| crystal | symmetry | theory | result |
|---|---|---|---|
| β-SnF2 | - | r2SCAN | hole mass parallel to the c-axis 1.4 m_e; m_h* along b 1.6 m_e; hole effective mass along the a axis 1.8 m_e |
| monoclinic ordered BBr2Cl | #6 | r²SCAN+rVV10 | hole effective mass along the a axis 1.5 m_e; effective mass of holes along c* 1.8 m_e |
| hexagonal SmHS | #187 | r2SCAN | m* of holes parallel to the (001) plane 0.20 m_e; hole mass parallel to the c-axis 1.3 m_e |
| orthorhombic Cs2NiTe2 | #71 | r²SCAN+rVV10 | m_h* along b 1.4 m_e; hole effective mass along the a axis 1.6 m_e; hole mass parallel to the c-axis 5.5 m_e |
| monoclinic BaP3 | #14 | r²SCAN+rVV10 | m_h* along b 0.89 m_e; hole effective mass m_h* at 4° from [100] 1.0 m_e; hole effective mass at 4 degrees from the direction perpendicular to the ab plane 2.1 m_e |
| tetragonal Zr2TiNi4Sb4 | #121 | r2SCAN | m* of holes parallel to the (001) plane 0.47 m_e |
| Mn2PaNbO8 | P1 | r²SCAN+U | m_h* at 13° from [1−10] 1.7 m_e; m_h* at 17° from [110] 4.2 m_e; hole effective mass at 8 degrees from the direction perpendicular to the ab plane 9.7 m_e |
| rhombohedral Gd2MgGeO6 | #148 | r2SCAN | m* of holes parallel to the (001) plane 2.9 m_e; hole mass parallel to the c-axis 1.6 m_e |
| rhombohedral PmCu3S3 | #148 | r2SCAN | m* of holes parallel to the (001) plane 0.51 m_e; hole mass parallel to the c-axis 1.3 m_e |
| C6H14ClNO | P21 | r²SCAN+rVV10 | m_h* along b 4.6 m_e |
| monoclinic BaAg2RuF8 | #10 | r2SCAN | m_h at 2° to [001] 18 m_e |
| trigonal Li2TeCl6 | #162 | r²SCAN+rVV10 | m* of holes parallel to the (001) plane 2.4 m_e; hole mass parallel to the c-axis 1.2 m_e |
| rhombohedral UHI2 | #160 | r²SCAN+rVV10 | m* of holes parallel to the (001) plane 5.8 m_e |
| hexagonal BaMn(CO3)F2 | #176 | r²SCAN+U | m* of holes parallel to the (001) plane 33 m_e |
| C26H34Cl2N6O4 | P-1 | r²SCAN+rVV10 | hole effective mass along the a axis 3.5 m_e |
| orthorhombic TlHCO2 | #52 | r2SCAN | hole effective mass along the a axis 0.55 m_e; m_h* along b 2.0 m_e; hole mass parallel to the c-axis 6.7 m_e |
| C14H14F3NO2 | P-1 | r²SCAN+rVV10 | effective hole mass m_h parallel to [110] 1.1 m_e; m_h* at 11° from [1−10] 2.5 m_e |
| CsPbDyI6 | P312 | r²SCAN+rVV10 | m* of holes parallel to the (001) plane 3.5 m_e; hole mass parallel to the c-axis 5.2 m_e |
| monoclinic Gd3ONS2 | #12 | r2SCAN | hole effective mass m_h* at 7° from [100] 1.1 m_e; m_h* along b 1.6 m_e; hole effective mass at 7 degrees from the direction perpendicular to the ab plane 8.6 m_e |
| trigonal Eu2H3Cl | #164 | r2SCAN | m* of holes parallel to the (001) plane 0.13 m_e; hole mass parallel to the c-axis 2.8 m_e |
| orthorhombic ZrOF2 | #29 | r²SCAN+rVV10 | hole effective mass along the a axis 1.8 m_e; hole mass parallel to the c-axis 1.9 m_e |
| tetragonal Cu2Te2O5Cl2 | #81 | r2SCAN | m* of holes parallel to the (001) plane 23 m_e; hole mass parallel to the c-axis 8.9 m_e |
| rhombohedral Sr2Ca(AsO4)2 | #166 | r2SCAN | m* of holes parallel to the (001) plane 5.4 m_e; hole mass parallel to the c-axis 2.1 m_e |
| rhombohedral SrMn(CO3)2 | #148 | r²SCAN+U | m* of holes parallel to the (001) plane 11 m_e |